Q: What does HSE06@PBE give for tetragonal NaYSi2O6 [P4/mmm] (at 4 GPa)?
A: The calculated smallest direct gap is 7.277 eV.

Task: estimate the optB86b-vdW result for monoclinic Cd2ZnCl6 [C2/m] (-0.8% biaxial strain in the (010) plane) (remark: doubtful).
Answer: hole mass (harmonic mean over directions) 2.314 m_e

Q: What does rSCAN give for monoclinic PdPt3Si4 [Pm] (remark: doubtful: it includes the strain energy of another functional's geometry)?
A: The energy of formation is -0.63 eV/atom.

Task: estimate the PBEsol result for tetragonal ordered Sn0.1Si0.9 [I-4m2] (-0.5% uniaxial strain along [001]).
Answer: mean transverse strain 0.146 %

Task: estimate the PET-OMat-S (machine-learned potential) result for trigonal Ni2Ag3Cu11 [P3m1].
Answer: energy of formation 0.11 eV/atom

Task: estimate the r2SCAN result for Heusler Ni2MgSn.
Answer: density of states within about 0.2 eV of the Fermi level 0.474 states/eV per atom and mean Fermi velocity 6.779 10⁵ m/s

Q: What does PET-MAD-S 1.6 (machine-learned potential) give for monoclinic ordered InP0.625Sb0.375 [Pm] (remark: without LO-TO splitting)?
A: The top optical phonon is 317 cm-1.

Task: estimate the PBEsol result for monoclinic PtWSe4 [P2/m].
Answer: density of states within about 0.2 eV of the Fermi level 0.528 states/eV per atom

Task: estimate the LDA (VWN) result for cubic ordered GeZr0.5Ti0.5O3 [Fm-3m].
Answer: calculated band gap 1.65 eV

Task: estimate the PBE result for RuSi [P4/nmm].
Answer: density 7.997 g/cm³, mean distance to the nearest neighbour 2.414 Å, lattice constant a 3.105 Å, lattice constant c 5.562 Å and shortest distance from Ru to another atom 2.414 Å
In experiments on RuSi (FeSi type, P213), the density is 8.25 g/cm³.

Q: What does EAM (force field) give for orthorhombic Co2PtPd [Cmmm] (-2% uniaxial strain along [001])?
A: The uniaxial stress, positive in tension is -3.847 GPa.

Q: What does SevenNet-0 (machine-learned potential) give for tetragonal SmB5P [P4mm]?
A: The elastic constant C11 is 255.8 GPa, the elastic constant C12 is 34.23 GPa, the elastic constant C13 is 26.29 GPa, the elastic constant C33 is 53.50 GPa and the elastic constant C44 is -9.41 GPa.

Task: estimate the PBE+D3(BJ) result for tetragonal ordered Sn0.5Si0.5O2 [I-4] (+1% biaxial strain in the (110) plane, other dimensions held).
Answer: mean electron mass 0.61 m_e

Task: estimate the PBEsol result for tetragonal AgCuCo [I4mm] (at 3 GPa).
Answer: volume 12.7 Å³/atom

Task: estimate the PBE result for trigonal WVS2Te2 [P3m1] (+4.5% biaxial strain in the (0001) plane, other dimensions held).
Answer: net moment 0.12 μB/atom

Task: estimate the PBEsol result for trigonal Ga2MnGeTe5 [P3m1].
Answer: net moment 0.41 μB/atom